Calculated properties

formula; space group; theory; volumetric mass density [g/cc]; E_hull (compound itself excluded from the hull) [meV atom⁻¹]; cohesive energy Ec [eV per atom]; density of states at the Fermi level [per eV per atom]
Ti4C2O; C2/m; DFT (r2SCAN); 4.85; 87; 6.66; 0.41